Calculated properties

Formula & Case & Functional & Remark & Result \\
\hline
reaction H2* → 2 H* on Ru(0001) precovered with 1.3 PhEt per nm² & 1.59 nm² cell, PhEt: ethylbenzene & harmonic transition-state theory on rev-vdW-DF2 & this method missed its lab check on clean surfaces' barriers & log10 of the forward rate constant in s⁻¹ (200 °C) 13.0; log10 of the forward rate constant in s⁻¹ (300 °C) 13.1; log10 of the forward rate constant in s⁻¹ (400 °C) 13.1; log10 of the backward rate constant in s⁻¹ (300 °C, per site at unit coverages) 7.8; log10 of the reaction probability per collision from the gas (300 °C, if the layer doesn't block it) 0.0 \\
splitting of Co(CH2CHCH)(CO)3* into Co(CO)3* + CH2CHCH* on the mixed aluminum/cobalt-terminated CoAl(110) surface & - & harmonic transition-state theory on optB88-vdW//rev-vdW-DF2 & the same calculation in rev-vdW-DF2 missed its lab check on barriers; the program warned about an electronic state & log10 of the forward rate constant in s⁻¹ (200 °C) 12.1; log10 of the forward rate constant in s⁻¹ (300 °C) 12.2; log10 of the forward rate constant in s⁻¹ (400 °C) 12.2; log10 of the backward rate constant in s⁻¹ (300 °C, per site at unit coverages) 12.0 \\
the reaction SiHCl* → SiCl* + H* on Si-terminated C54-TiSi2(111) & - & harmonic transition-state theory on optB88-vdW//rev-vdW-DF2 & the same calculation in rev-vdW-DF2 missed its lab check on barriers & log10 of the forward rate constant in s⁻¹ (200 °C) 6.7; log10 of the forward rate constant in s⁻¹ (300 °C) 7.7; log10 of the forward rate constant in s⁻¹ (400 °C) 8.5; log10 of the backward rate constant in s⁻¹ (300 °C, per site at unit coverages) 9.3 \\
reaction Rh(acac)* → Rh(CH3C(O)CHC(CH2)O)* + H* on Rh(111) & acac: acetylacetonate & harmonic transition-state theory on rev-vdW-DF2 & this method missed its lab check on barriers & log10 of the forward rate constant in s⁻¹ (200 °C) 9.9; log10 of the forward rate constant in s⁻¹ (300 °C) 10.3; log10 of the forward rate constant in s⁻¹ (400 °C) 10.6; log10 of the backward rate constant in s⁻¹ (300 °C, per site at unit coverages) 5.5 \\
breakup of a C6 chain into CCCC and C2 (all adsorbed) on the aluminum/nickel-terminated (110) face of NiAl & chain-C6: a chain of bare carbon atoms & harmonic transition-state theory on RPBE//rev-vdW-DF2 & - & log10 of the forward rate constant in s⁻¹ (200 °C) -4.4; log10 of the forward rate constant in s⁻¹ (300 °C) -1.6; log10 of the forward rate constant in s⁻¹ (400 °C) 0.3; log10 of the backward rate constant in s⁻¹ (300 °C, per site at unit coverages) 3.6 \\
dissociation of adsorbed CH3C into CH2C* and H* on Al-terminated RuAl(100) & - & harmonic transition-state theory on optB88-vdW//rev-vdW-DF2 & the same calculation in rev-vdW-DF2 missed its lab check on barriers & log10 of the forward rate constant in s⁻¹ (200 °C) 6.8; log10 of the forward rate constant in s⁻¹ (300 °C) 7.9; log10 of the forward rate constant in s⁻¹ (400 °C) 8.6; log10 of the backward rate constant in s⁻¹ (300 °C, per site at unit coverages) 8.2 \\
reaction Nb(N(CH3)2)5* + H* → Nb(N(CH3)2)4* + HN(CH3)2* on Si-terminated NbSi2(10-12) & - & harmonic transition-state theory on optB88-vdW//rev-vdW-DF2 & the same calculation in rev-vdW-DF2 missed its lab check on barriers; the saddle is only one stage's, and another may be higher; DFT didn't follow the whole path & log10 of the forward rate constant in s⁻¹ (200 °C, per site at unit coverages) 6.9; log10 of the forward rate constant in s⁻¹ (300 °C, per site at unit coverages) 7.8; log10 of the forward rate constant in s⁻¹ (400 °C, per site at unit coverages) 8.5; log10 of the backward rate constant in s⁻¹ (300 °C, per site at unit coverages) -1.4 \\
reaction Ti(N(CH3)2)2(NH3)Cl* → Ti(N(CH3)2)2Cl* + NH3* on N/Ti-terminated TiN(100) & - & harmonic transition-state theory on rev-vdW-DF2 & this method missed its lab check on barriers; no saddle was found on the path & log10 of the forward rate constant in s⁻¹ (200 °C) 9.3; log10 of the forward rate constant in s⁻¹ (300 °C) 10.0; log10 of the forward rate constant in s⁻¹ (400 °C) 10.5; log10 of the backward rate constant in s⁻¹ (300 °C, per site at unit coverages) 9.0 \\
reaction SiHN(CH3)2* → SiN(CH3)2* + H* on Si-terminated ZrSi2(021) (axes c < a < b) & - & harmonic transition-state theory on optB88-vdW//rev-vdW-DF2 & the same calculation in rev-vdW-DF2 missed its lab check on barriers & log10 of the forward rate constant in s⁻¹ (200 °C) 10.9; log10 of the forward rate constant in s⁻¹ (300 °C) 11.3; log10 of the forward rate constant in s⁻¹ (400 °C) 11.7; log10 of the backward rate constant in s⁻¹ (300 °C, per site at unit coverages) 5.6 \\
elementary step SiCl3OH* + * → SiCl2OH* + Cl* on tetragonal MoSi2(112) with Si termination & - & harmonic transition-state theory on RPBE//rev-vdW-DF2 & the reactant is unbound in this method, so this means little & log10 of the forward rate constant in s⁻¹ (200 °C) 1.4; log10 of the forward rate constant in s⁻¹ (300 °C) 3.2; log10 of the forward rate constant in s⁻¹ (400 °C) 4.5 \\
reaction Si(CH3)(OC(CH3)(CHC(CH3)(O)))* → acac* + SiCH3* on Ir(111) & acac: acetylacetonate & harmonic transition-state theory on r2SCAN+rVV10//rev-vdW-DF2 & the same calculation in rev-vdW-DF2 missed its lab check on barriers & log10 of the forward rate constant in s⁻¹ (200 °C) 6.2; log10 of the forward rate constant in s⁻¹ (300 °C) 7.4; log10 of the forward rate constant in s⁻¹ (400 °C) 8.2; log10 of the backward rate constant in s⁻¹ (300 °C, per site at unit coverages) 8.5 \\
reaction CH3CH(CH3)NC(CH3)(O)NCH(CH3)CH3* → iPr-amd* + O* on Cu(111) & iPr-amd: N,N'-diisopropylacetamidinate & harmonic transition-state theory on RPBE//rev-vdW-DF2 & - & log10 of the forward rate constant in s⁻¹ (200 °C) 11.2; log10 of the forward rate constant in s⁻¹ (300 °C) 11.4; log10 of the forward rate constant in s⁻¹ (400 °C) 11.6; log10 of the backward rate constant in s⁻¹ (300 °C, per site at unit coverages) -3.4 \\